First-principles data

| Compound | System | Theory | Remark | Iridium 4f7/2 electron binding energy below the Fermi level after calibration against a single experimental peak [eV] | ΔE<sub>B</sub>(Ir 4f7/2) relative to the substrate line [eV] | Ir 4f7/2 BE shift from the substrate line (initial-state part only) [eV] | Relaxation contribution to the Ir 4f7/2 chemical shift with respect to the substrate peak [eV] |
|---|---|---|---|---|---|---|---|
| bare Ir(111) surface | surface Ir atom (bonded to H and 9 Ir; level with the adsorbate-free surface's top heavy atom; one of 3 alike) beside reacted B2H6 (split into B2H3 (on Ir) and 3 × H (on Ir)), 0.98 nm⁻² coverage | r2SCAN ΔSCF on r2SCAN+rVV10 geometries | its lab check passed, but had no case like this; other products may be lower | 60.31 | -0.50 | -0.52 | 0.02 |